Li2YNpF8 (space group I-4) was studied in r2SCAN+U, where its mean net atomic charge of Li from Bader analysis equals 0.92 e, its mean net atomic charge of Y from Bader analysis equals 2.41 e, its mean net atomic charge of Np from Bader analysis equals 2.38 e and its mean net atomic charge of F from Bader analysis equals -0.83 e.

MgNi4Ag (space group F-43m) was studied in r2SCAN, where its mean net atomic charge of Mg from Bader analysis equals 1.63 e, its mean net atomic charge of Ni from Bader analysis equals -0.34 e and its mean net atomic charge of Ag from Bader analysis equals -0.26 e.